Relaxed structures from a DFT study of a neutral Al atom on Si's site in clean Si(001)-2×1, strained by −3.0% in its plane

They can include metastable forms and reference structures, such as a clean host or a free molecule. Learned potentials proposed many of the starting structures, and made any amorphous part.

A slab (AlH32Si223, net moment 1 μB), relaxed in r2SCAN+rVV10 with the first 64 atoms held:
256
Lattice="14.9135 0 0 0 14.9135 0 0 0 32.5" pbc="T T F"
H 1.111 1.864 6
H 2.618 1.864 6
H 4.839 1.864 6
H 6.346 1.864 6
H 8.568 1.864 6
H 10.074 1.864 6
H 12.296 1.864 6
H 13.803 1.864 6
H 1.111 5.593 6
H 2.618 5.593 6
H 4.839 5.593 6
H 6.346 5.593 6
H 8.568 5.593 6
H 10.074 5.593 6
H 12.296 5.593 6
H 13.803 5.593 6
H 1.111 9.321 6
H 2.618 9.321 6
H 4.839 9.321 6
H 6.346 9.321 6
H 8.568 9.321 6
H 10.074 9.321 6
H 12.296 9.321 6
H 13.803 9.321 6
H 1.111 13.049 6
H 2.618 13.049 6
H 4.839 13.049 6
H 6.346 13.049 6
H 8.568 13.049 6
H 10.074 13.049 6
H 12.296 13.049 6
H 13.803 13.049 6
Si 0 1.864 6.993
Si 3.728 1.864 6.993
Si 7.457 1.864 6.993
Si 11.185 1.864 6.993
Si 0 5.593 6.993
Si 3.728 5.593 6.993
Si 7.457 5.593 6.993
Si 11.185 5.593 6.993
Si 0 9.321 6.993
Si 3.728 9.321 6.993
Si 7.457 9.321 6.993
Si 11.185 9.321 6.993
Si 0 13.049 6.993
Si 3.728 13.049 6.993
Si 7.457 13.049 6.993
Si 11.185 13.049 6.993
Si 0 0 8.38
Si 3.728 0 8.38
Si 7.457 0 8.38
Si 11.185 0 8.38
Si 0 3.728 8.38
Si 3.728 3.728 8.38
Si 7.457 3.728 8.38
Si 11.185 3.728 8.38
Si 0 7.457 8.38
Si 3.728 7.457 8.38
Si 7.457 7.457 8.38
Si 11.185 7.457 8.38
Si 0 11.185 8.38
Si 3.728 11.185 8.38
Si 7.457 11.185 8.38
Si 11.185 11.185 8.38
Si 1.864 0.002 9.767
Si 5.593 0.004 9.775
Si 1.865 3.733 9.768
Si 5.587 3.728 9.765
Si 9.329 3.715 9.753
Si 13.049 3.729 9.775
Si 1.864 7.458 9.768
Si 5.591 7.461 9.771
Si 9.323 7.453 9.764
Si 13.049 7.455 9.775
Si 1.864 11.185 9.767
Si 5.584 11.198 9.761
Si 9.326 11.186 9.757
Si 13.048 11.181 9.775
Si 9.321 14.909 9.768
Si 13.05 14.912 9.774
Si 9.333 5.572 11.136
Si 9.321 9.326 11.144
Si 1.866 1.867 11.153
Si 5.595 1.87 11.173
Si 9.323 1.861 11.158
Si 13.051 1.863 11.166
Si 1.87 5.596 11.158
Si 5.592 5.587 11.158
Si 13.05 5.592 11.171
Si 1.862 9.323 11.156
Si 5.58 9.341 11.151
Si 13.042 9.318 11.172
Si 9.319 13.043 11.159
Si 13.048 13.047 11.167
Si 1.863 13.051 11.153
Si 5.591 13.052 11.172
Si 7.477 5.56 12.493
Si 7.452 9.354 12.494
Si 0.01 1.865 12.552
Si 3.721 1.871 12.553
Si 7.468 1.864 12.555
Si 11.181 1.862 12.553
Si 0.011 5.594 12.553
Si 3.728 5.605 12.556
Si 11.177 5.594 12.555
Si 0.004 9.32 12.553
Si 3.718 9.322 12.554
Si 11.168 9.31 12.557
Si 0.007 13.048 12.552
Si 7.462 13.048 12.556
Si 11.177 13.044 12.553
Si 3.717 13.054 12.553
Si 0.01 0 13.942
Si 3.709 0.005 13.944
Si 0.022 3.729 13.944
Si 3.724 3.738 13.943
Si 7.481 3.738 13.944
Si 11.18 3.728 13.943
Si 0.008 7.457 13.944
Si 0.015 11.184 13.944
Si 3.715 11.188 13.944
Si 7.47 11.174 13.945
Si 11.172 11.178 13.943
Si 11.169 14.91 13.944
Si 7.467 -0.001 13.954
Si 3.702 7.465 13.958
Al 7.472 7.455 13.97
Si 11.169 7.451 13.96
Si 5.585 0.006 15.311
Si 5.603 3.747 15.307
Si 13.058 3.728 15.309
Si 13.05 7.454 15.308
Si 5.592 11.182 15.31
Si 13.051 11.182 15.309
Si 13.046 14.912 15.309
Si 1.858 0.003 15.362
Si 1.874 3.733 15.361
Si 9.333 3.733 15.363
Si 9.364 7.441 15.425
Si 1.849 7.461 15.362
Si 5.54 7.476 15.36
Si 1.866 11.187 15.362
Si 9.323 11.168 15.361
Si 9.319 14.908 15.364
Si 5.594 1.877 16.689
Si 13.053 1.863 16.69
Si 5.584 5.601 16.708
Si 13.054 5.591 16.692
Si 5.563 9.334 16.721
Si 13.045 9.318 16.691
Si 13.049 13.047 16.689
Si 5.59 13.051 16.691
Si 1.866 1.868 16.762
Si 9.326 1.864 16.763
Si 1.871 5.596 16.764
Si 9.355 5.579 16.798
Si 1.861 9.324 16.766
Si 9.337 9.317 16.787
Si 9.321 13.038 16.762
Si 1.862 13.051 16.763
Si 3.766 1.868 18.118
Si 7.423 1.87 18.113
Si 11.227 1.858 18.119
Si 14.879 1.868 18.118
Si 3.764 5.588 18.134
Si 7.427 5.592 18.116
Si 11.245 5.572 18.146
Si 14.882 5.589 18.118
Si 3.747 9.341 18.146
Si 7.417 9.324 18.116
Si 11.23 9.326 18.139
Si 14.873 9.326 18.119
Si 7.419 13.046 18.114
Si 11.223 13.045 18.117
Si 14.875 13.048 18.118
Si 3.762 13.054 18.119
Si 3.81 0.004 19.512
Si 7.424 0.001 19.5
Si 14.88 0.001 19.504
Si 3.759 3.726 19.517
Si 7.38 3.731 19.514
Si 11.237 3.711 19.525
Si 14.835 3.728 19.515
Si 3.808 7.46 19.517
Si 7.424 7.458 19.504
Si 11.274 7.452 19.518
Si 14.88 7.457 19.503
Si 3.748 11.202 19.526
Si 7.373 11.185 19.514
Si 11.228 11.19 19.52
Si 14.829 11.187 19.516
Si 11.27 14.908 19.512
Si 1.887 0.006 20.788
Si 9.345 0.002 20.783
Si 1.839 3.73 20.796
Si 9.304 3.726 20.788
Si 1.885 7.462 20.789
Si 9.346 7.457 20.786
Si 1.829 11.2 20.803
Si 9.297 11.187 20.787
Si 5.628 0.002 21.002
Si 5.563 3.728 21.006
Si 13.029 3.717 21.021
Si 5.627 7.459 21.005
Si 13.088 7.454 21.01
Si 5.558 11.189 21.008
Si 13.021 11.189 21.018
Si 13.085 14.911 21.007
Si 1.863 1.866 22.161
Si 9.323 1.863 22.158
Si 1.863 5.598 22.161
Si 9.323 5.593 22.156
Si 1.863 9.326 22.158
Si 9.321 9.321 22.154
Si 1.857 13.064 22.17
Si 9.318 13.053 22.155
Si 5.595 1.864 22.431
Si 13.057 1.854 22.443
Si 5.594 5.594 22.431
Si 13.054 5.59 22.437
Si 5.593 9.322 22.431
Si 13.051 9.318 22.436
Si 5.593 13.053 22.433
Si 13.053 13.052 22.441
Si 3.638 1.747 23.719
Si 11.094 1.739 23.723
Si 0.1 1.97 23.728
Si 7.552 1.979 23.719
Si 0.095 5.469 23.728
Si 7.551 5.471 23.718
Si 3.638 5.715 23.719
Si 11.092 5.707 23.718
Si 3.635 9.206 23.719
Si 11.092 9.197 23.72
Si 0.096 9.432 23.723
Si 7.551 9.435 23.717
Si 0.091 12.932 23.74
Si 7.549 12.931 23.72
Si 3.637 13.174 23.722
Si 11.089 13.167 23.718
Si 2.738 3.731 24.462
Si 10.19 3.723 24.462
Si 0.999 7.451 24.47
Si 8.451 7.453 24.464
Si 2.736 11.189 24.464
Si 10.189 11.181 24.46
Si 1.005 14.907 24.482
Si 8.451 14.911 24.469
Si 3.209 0.004 25.264
Si 0.541 3.722 25.259
Si 7.992 3.726 25.254
Si 3.199 7.46 25.257
Si 10.65 7.452 25.255
Si 0.54 11.177 25.259
Si 7.99 11.182 25.253
Si 10.651 14.907 25.26
